Computed values

FePd2Rh (I-4m2), at 4 GPa by r2SCAN+rVV10 -> mean density of states in a window of roughly ±0.2 eV centred on E_F 0.913 states/eV per atom, ⟨v_F⟩ 2.971 10⁵ m/s, near-E_F spin polarization -34.18 %, maximum local spin moment 3.409 μ_B
HfSc2Zn (P4/mmm) by GGA-PBEsol -> K_0 80 GPa
ordered Sr0.5Ca1.5Ag3Ge (R3m) by r²SCAN -> min. optical phonon freq. at Γ (imag. as negative) 26.87 cm-1
BHf4N3 (Pm-3m) by AM05 -> mean density of states in a window of roughly ±0.2 eV centred on E_F 0.277 states/eV per atom
CoIO6Sr (P312) by DD-RSH-CAM -> calculated energy band gap 6.89 eV
Pt3Cd (Pm-3m), on the lattice of Pt3In by r²SCAN (remark: without LO-TO splitting) -> highest phonon wavenumber at q = 0 (without LO–TO splitting) 184 cm-1
AsBaNa (P6_3/mmc) by r²SCAN -> heat of formation -0.95 eV atom⁻¹
BeMg3S3Se (R3m) by HSE -> calculated energy band gap 3.71 eV
F3HLi4 (Pm-3m) by AM05 -> calculated energy band gap 6.84 eV
PtRhZr (P6_3/mmc), on the lattice of TiRhPt by OFR2 -> mean density of states in a window of roughly ±0.2 eV centred on E_F 0.521 states/eV per atom
Al2SiTe (I-42d) by PBE0 -> C33 93.72 GPa, C44 41.41 GPa, Voigt-Reuss-Hill Poisson ratio ν_VRH 0.264, longitudinal sound speed in the polycrystalline material 5.591 km/s, v_t (polycrystal) 3.168 km/s, Debye characteristic temperature from elastic data 352.7 K
CuO7P2Zn (P1) by GGA-PBEsol (remark: without LO-TO splitting) -> highest phonon wavenumber at q = 0 (without LO–TO splitting) 1116 cm-1